Simulation summary

r2SCAN shifted to the HSE06 gap run on Rb2K2O(NO2)2 (space group Immm) finished: long-wavelength index of refraction = 1.59, electronic dielectric constant = 2.52, real refractive index (589 nm) = 1.48, optical anisotropy Δn in the long-wavelength limit = 0.213, 589 nm birefringence = 0.025, direct-transition absorption onset at α = 1 × 10⁴ cm⁻¹ = 1.64 eV
r2SCAN+rVV10 shifted to the HSE06 gap run on bismuth diselenide (space group P1, #1) finished: long-wavelength index of refraction = 3.67, electronic dielectric constant = 13.5, real refractive index (589 nm) = 5.02, optical anisotropy Δn in the long-wavelength limit = 0.421, 589 nm birefringence = 0.645, direct-transition absorption onset at α = 1 × 10⁴ cm⁻¹ = 1.65 eV
r2SCAN+rVV10 shifted to the HSE06 gap run on NaHgBr3 (space group P-1) finished: long-wavelength index of refraction = 1.96, electronic dielectric constant = 3.83, real refractive index (589 nm) = 2.04, optical anisotropy Δn in the long-wavelength limit = 0.226, 589 nm birefringence = 0.270, Abbe value = 15
r2SCAN+rVV10 shifted to the HSE06 gap run on C7H12O6 (space group P21) finished: long-wavelength index of refraction = 1.59, electronic dielectric constant = 2.53, real refractive index (589 nm) = 1.60, optical anisotropy Δn in the long-wavelength limit = 0.069, 589 nm birefringence = 0.073, Abbe value = 71